DFT results

compound & space group & system & theory & remark & result \\
\hline
180° domain boundary on (21-30) in wurtzite MgS & - & IDB* wall with one kink per 2.5 unit cells, moving by kink propagation & DFT-PBEsol & not checked against measurements & wall energy 92.2 mJ/m²; barrier for the whole wall to move one step 61.9 mJ/m²; change in polarization across the wall 108.2 μC/cm² \\
elementary step cyclo[CH(SiCl)CHCHCHCH]_ads → cyclo[CH(Si)CHCHCHCH]_ads + Cl_ads at the Si-terminated NiSi2(111) surface & - & - & harmonic transition-state theory on optB88-vdW//rev-vdW-DF2 & the same calculation in rev-vdW-DF2 missed its lab check on barriers & log10 of the forward rate constant in s⁻¹ (200 °C) 7.0; log10 of the forward rate constant in s⁻¹ (300 °C) 8.0; log10 of the forward rate constant in s⁻¹ (400 °C) 8.7; log10 of the backward rate constant in s⁻¹ (300 °C, per site at unit coverages) 7.3 \\
one iron atom on an unsupported 1H-MoS2 monolayer with two neighbouring columns of sulfur removed & - & TS for passing through the sheet & r2SCAN+rVV10 & - & deformation energy of the sheet 2.48 eV \\
CH3C(C)CH3/Mo(110) & - & - & rev-vdW-DF2 & this method missed its lab check & formation energy (against CH4(g) and H2(g)) 2.27 eV \\
CoSi & P213 & hydrogen atoms inserted at random interstitial positions, 3.1 defects per 100 lattice sites & DFT-PBEsol & - & shortest distance from H to the nearest H 2.86 Å; shortest distance from H to the nearest Co 1.64 Å; shortest distance from H to the nearest Si 2.04 Å; shortest distance from Co to the nearest Co 2.68 Å; shortest distance from Co to the nearest Si 2.27 Å; shortest distance from Si to the nearest Si 2.60 Å \\
P42/nmc tetragonal ZrO2, Sr on 3.12% of cation sites, compensating O vacancies on 1.56% of O sites & - & zero stress, one Zr31SrO63 special quasirandom structure (SQS) & r2SCAN+rVV10 & not checked against measurements & mean optical permittivity 5.04 \\
gas-phase reaction [AlCl2(OEt)]2 → 2 AlCl2(OEt) & - & - & a collision-limit estimate on ωB97M(2)//PBE0-D3(BJ) & not checked against measurements & log10 of an upper bound on the high-pressure rate constant in s⁻¹ (200 °C) -11.2; log10 of an upper bound on the high-pressure rate constant in s⁻¹ (300 °C) -5.5; log10 of an upper bound on the high-pressure rate constant in s⁻¹ (400 °C) -1.5 \\
tetragonal ZrO2 (P42/nmc) doped with nitrogen on 3.12% of the anion sites, charge-balanced by oxygen vacancies on 1.56% of the O sites & - & pseudomorphic to the polar phase's (001) plane biaxially strained by +2%, adopting its own minimum-energy orientation, Zr32O61N2 cell & DFT-r2SCAN & not checked against measurements; the tetragonal cell is distorted, and is tetragonal only on average & shortest edge of the pseudocubic cell 5.165 Å; middle edge of the pseudocubic cell 5.176 Å; longest edge of the pseudocubic cell 5.387 Å \\
wurtzite Al0.75Sc0.25N with La on 16.7% of the cation sites & - & (0001) film at -1% biaxial strain, one quasi-random Al28Sc12La8N48 cell, uniform polarization reversal through the layered hexagonal structure & DFT (LDA) & the same calculation in r2SCAN+rVV10 missed its lab check; real films switch at far lower fields & intrinsic coercive field from the path's steepest slope (forward) 27.0 MV/cm; intrinsic coercive field from the path's steepest slope (backward) 29.5 MV/cm \\
ion-pair production in the gas phase (e + Fe(CO)2(NO)2 → Fe(CO)2(NO)⁺ + NO⁻ + e) & - & - & ωB97M-V//ωB97X-D3(BJ) & not checked against measurements; spin-contaminated & thermochemical threshold energy at 0 K 8.55 eV \\
O diffusion along the Rh(111)/Ti-terminated TiN(111) coincidence interface & - & 16:13 supercell match, relative rotation 13.9°, with the strain (-0.4% and -0.4%) applied to TiN & DFT-PBEsol & the same calculation in r2SCAN missed its lab check; an idealized interface & energy of the substitutional O above the most stable state of O there 0.68 eV; energy of the interstitial O above the most stable state of O there 0.00 eV \\
Rh-on-Rh(111) thermal ALD with the Rh(C2H4)2(acac) half-cycle followed by the B2H6 half-cycle & - & doses: 10 Pa for 2 s then 100 Pa for 10 s, with 5 s purges, acac: acetylacetonate & a mean-field microkinetic model on rev-vdW-DF2 (worse than guessing on published processes) & this model missed its lab check; the model has no sink for the precursor's carbon, so any that stays limits growth; saturation is unsure, as dense layers rebuild the surface; no growth of Rh, with solid B favoured; that may be false, as this functional puts deposition too far uphill; not yet steady & net Rh growth per cycle (400 °C) 0.00 atoms/nm² \\